{"compound": "Sn₂BaCs₂Te₄", "space_group": "C2/m, no. 12", "system": "neutral V_Te (7-fold site), 27-atom supercell", "method": "r²SCAN", "computed largest energy gap near the Fermi level [eV]": 0.895, "computed E_gap (HOMO-LUMO) [eV]": 0.895}
{"compound": "Pd3Sn2S2", "space_group": "I213", "system": "Te substituting for S, 1 in 8", "method": "r²SCAN", "electronic DOS in a window of about ±0.4 eV centered on the Fermi energy [states/eV per atom]": 0.315}
{"compound": "Sb₂SSeI₂", "space_group": "Pm, no. 6", "system": "Cl_S, 1 of 4 replaced", "method": "rVV10", "computed largest energy gap near the Fermi level [eV]": 0.816, "computed E_gap (HOMO-LUMO) [eV]": 0.000}
{"compound": "Ti3MoIr", "space_group": "Cmcm", "system": "(001) surface, 8.8 Å film", "method": "HSE", "work function Φ [eV]": 4.6}
{"compound": "(112̄0) SnCaLi surface", "space_group": "P6̄m2, no. 187", "system": "4.9 Å thin film", "method": "r²SCAN", "average nearest-neighbour interatomic distance [Å]": 2.937, "slab thickness d between the centres of the outermost atoms [Å]": 3.293, "minimum distance between any two atoms [Å]": 2.743}
{"compound": "(010) ordered Sr₀.₂Ca₀.₈O surface", "space_group": "C2/m, no. 12", "system": "5.1 Å thin film", "method": "HISS", "valence band maximum below the vacuum level [eV]": 4.4}
{"compound": "PbCsIBr₂", "space_group": "Pmn2₁, no. 31", "method": "GGA-PBEsol", "effective mass of electrons [m₀]": 0.61}
{"compound": "MnCaF₆", "space_group": "R3̄, no. 148", "system": "Cu_Ca, 1 of 4 replaced", "method": "r²SCAN", "remark": "doubtful", "total magnetic moment per cell [μ_B]": 13}
{"compound": "wolframite-type NbGaO₄", "method": "GGA-PBEsol", "computed bandgap [eV]": 3.1}
{"compound": "Cu₅Au₂Pd₄", "space_group": "C2/m, no. 12", "method": "EAM (force field)", "remark": "without LO-TO splitting", "top zone-centre optical mode [cm⁻¹]": 205}
{"compound": "Ti₂Si₂MoC₅", "space_group": "P3m1, no. 156", "method": "GGA-PBEsol", "electronic DOS in a window of about ±0.4 eV centered on the Fermi energy [states/eV per atom]": 0.316}
{"compound": "Re₃W₂S₆Se₄", "space_group": "Cm, no. 8", "method": "vdW-DF3-opt1", "electronic DOS in a window of about ±0.4 eV centered on the Fermi energy [states/eV per atom]": 0.356}
{"compound": "AuRb₅O₂Po", "space_group": "P4/mmm, no. 123", "method": "HSE", "computed largest energy gap near the Fermi level [eV]": 2.214, "computed E_gap (HOMO-LUMO) [eV]": 2.214}
{"compound": "K3BP2", "space_group": "C2/c", "system": "neutral P vacancy, 24-atom cell, from the pure elements", "method": "GGA-PBEsol", "formation enthalpy [eV]": 3.4}
{"compound": "La4P3Sb", "space_group": "Pmmm", "system": "Ge substituting for P (site 2 of 2), 1 in 12", "method": "HSE", "remark": "doubtful: it includes the strain energy of another functional's geometry", "substitution energy [eV]": 2.3}
{"compound": "Pd₈Fe", "space_group": "I4/mmm, no. 139", "method": "r²SCAN", "magnetization M [μB per atom]": 0.7}
{"compound": "SnHfS₄", "space_group": "P3m1, no. 156", "system": "Lu_Hf (site 1 of 2), 1 of 6 replaced", "method": "rVV10", "computed largest energy gap near the Fermi level [eV]": 0.508, "computed E_gap (HOMO-LUMO) [eV]": 0.000}
{"compound": "Cu₂La₂O₅", "space_group": "Pbam, no. 55", "system": "Mo_La, 1 of 8 replaced", "method": "GGA-PBEsol", "electronic DOS in a window of about ±0.4 eV centered on the Fermi energy [states/eV per atom]": 0.249}
{"compound": "FeScSi", "space_group": "P4/nmm, no. 129", "system": "Co_Fe, 1 of 8 replaced", "method": "optPBE-vdW", "electronic DOS in a window of about ±0.4 eV centered on the Fermi energy [states/eV per atom]": 0.757}
{"compound": "Nb4O5", "space_group": "P42/nmc", "system": "Hf substituting for Nb, 1 in 16", "method": "r2SCAN+SOC", "remark": "doubtful: it includes the strain energy of another functional's geometry", "substitution energy [eV]": -1.3}
{"compound": "TiV3", "space_group": "Cmcm", "system": "(001) surface, 6.3 Å film", "method": "GGA-PBEsol", "work function Φ [eV]": 4.7}
{"compound": "HfRhSi", "space_group": "Pnma", "system": "(010) surface, 7.8 Å film", "method": "r²SCAN", "average nearest-neighbour interatomic distance [Å]": 2.478, "slab thickness d between the centres of the outermost atoms [Å]": 6.232, "minimum distance between any two atoms [Å]": 2.316}
{"compound": "WCoPt2", "space_group": "I4/mmm", "system": "Zr substituting for W, 1 in 9", "method": "PET-OMat-S (machine-learned potential)", "substitution energy [eV]": -2.4}
{"compound": "(110) ZnPd₂Sc₃ surface", "space_group": "P4/mmm, no. 123", "system": "9.3 Å thin film", "method": "DFT-LDA", "work function Φ [eV]": 3.2}